With r²SCAN's bands fitted to HSE06's (with spin-orbit coupling), we obtain for chalcopyrite SnZnAs2 (I-42d) (temperature: 300, bands: hse06, carriers: electrons, doping: 19) a HSE06+SOC band gap of the bands used of 0.64 eV.

With r²SCAN's bands fitted to HSE06's (with spin-orbit coupling), we obtain for Ga2Ru (Fddd) (temperature: 600, bands: hse06, carriers: holes, doping: 19) a HSE06+SOC band gap of the bands used of 0.60 eV.

Calculations on Ag2SnSe2S (Cmc21) with r²SCAN's bands fitted to HSE06's (with spin-orbit coupling) yield a HSE06+SOC band gap of the bands used of 0.90 eV.

With r²SCAN's bands fitted to HSE06's (with spin-orbit coupling), we obtain for Ag2TeS3 (Cc) a HSE06+SOC band gap of the bands used of 1.93 eV.

With r²SCAN's bands fitted to HSE06's (with spin-orbit coupling), we obtain for Cu2SrO2 (I41/amd) a HSE06+SOC band gap of the bands used of 3.07 eV.

With r²SCAN's bands fitted to HSE06's (with spin-orbit coupling), we obtain for CuZn2GaTe4 (I-42m) a HSE06+SOC band gap of the bands used of 1.54 eV.

Calculations on GaZn2NaTe4 (I-42m) with r²SCAN's bands fitted to HSE06's (with spin-orbit coupling) yield a HSE06+SOC band gap of the bands used of 1.66 eV.

Calculations on Cd4CsP3 (P4/mmm) with r²SCAN's bands fitted to HSE06's (with spin-orbit coupling) yield a HSE06+SOC band gap of the bands used of 1.20 eV.

With r²SCAN's bands fitted to HSE06's (with spin-orbit coupling), we obtain for Na2AuAs (Cmcm) a HSE06+SOC band gap of the bands used of 0.69 eV.

Calculations on Ag2GeO3 (P212121) with r²SCAN's bands fitted to HSE06's (with spin-orbit coupling) yield a HSE06+SOC band gap of the bands used of 1.47 eV.

With r²SCAN's bands fitted to HSE06's (with spin-orbit coupling), we obtain for RhSbTe (P213) a HSE06+SOC band gap of the bands used of 0.71 eV.

Calculations on ZnCu2SiTe3S (Cm) with r²SCAN's bands fitted to HSE06's (with spin-orbit coupling) yield a HSE06+SOC band gap of the bands used of 1.11 eV.

With r²SCAN's bands fitted to HSE06's (with spin-orbit coupling), we obtain for InBi3Se6 (R3m) a HSE06+SOC band gap of the bands used of 0.07 eV.

With r²SCAN's bands fitted to HSE06's (with spin-orbit coupling), we obtain for TiSr4N4 (P-1) a HSE06+SOC band gap of the bands used of 1.97 eV.

Calculations on BaP8 (P-1) with r²SCAN's bands fitted to HSE06's (with spin-orbit coupling) yield a HSE06+SOC band gap of the bands used of 1.44 eV.

Calculations on AlLiTe2 (I-42d) with r²SCAN's bands fitted to HSE06's (with spin-orbit coupling) yield a HSE06+SOC band gap of the bands used of 2.89 eV.

Calculations on Al2BeS4 (I-4) (temperature: 600, bands: hse06, carriers: holes, doping: 19) with r²SCAN's bands fitted to HSE06's (with spin-orbit coupling) yield a HSE06+SOC band gap of the bands used of 3.93 eV.

Calculations on imiterite (HgAg2S2) (P21/c) with r²SCAN's bands fitted to HSE06's (with spin-orbit coupling) yield a HSE06+SOC band gap of the bands used of 1.44 eV.

With r²SCAN's bands fitted to HSE06's (with spin-orbit coupling), we obtain for HgMg3Se4 (P-43m) a HSE06+SOC band gap of the bands used of 2.20 eV.

With r²SCAN's bands fitted to HSE06's (with spin-orbit coupling), we obtain for BiSb3Te6 (R3m) (temperature: 600, bands: hse06, carriers: electrons, doping: 19) a HSE06+SOC band gap of the bands used of 0.12 eV.

With r²SCAN's bands fitted to HSE06's (with spin-orbit coupling), we obtain for InBa2O3Cl (P4/nmm) (temperature: 600, bands: hse06, carriers: holes, doping: 19) a HSE06+SOC band gap of the bands used of 3.40 eV.

Calculations on CsPN2 (Cmce) (temperature: 600, bands: hse06, carriers: holes, doping: 19) with r²SCAN's bands fitted to HSE06's (with spin-orbit coupling) yield a HSE06+SOC band gap of the bands used of 4.06 eV.

Calculations on schafarzikite-type MgSb2O4 with r²SCAN's bands fitted to HSE06's (with spin-orbit coupling) yield a HSE06+SOC band gap of the bands used of 3.40 eV.

With r²SCAN's bands fitted to HSE06's (with spin-orbit coupling), we obtain for AlHg2CuS4 (I-4) (temperature: 600, bands: hse06, carriers: holes, doping: 19) a HSE06+SOC band gap of the bands used of 1.33 eV.